Computed values

Q: What does ωB97X-D3(BJ) give for the protonolysis reaction SiHCl3(g) + CH3CH2OH(g) → SiCl3OCH2CH3(g) + H2(g)?
A: The newly formed H–H bond length in the second product is 0.76 Å and the MBO of the newly formed H–H bond in the second product is 1.00.

Q: What does ωB97X-D3(BJ) give for the reactant complex of the gas-phase protolysis SiH2(N(CH3)2)(OH) + H2O → SiH(N(CH3)2)(OH)2 + H2 (singlet)?
A: The internuclear distance R(H–H) of the bond created by the reaction is 3.14 Å and the bond order (Mayer) of the H-H bond created by the reaction is 0.00.

Task: estimate the ωB97X-D3(BJ) result for the transition state of the gas-phase protolysis WH2Cp2 + CH3CH(CH3)OH → WH(CH3CH(CH3)O)Cp2 + H2 (singlet path).
Answer: r_H–H (bond being formed) 0.96 Å and Mayer BO (H-H, forming) 0.58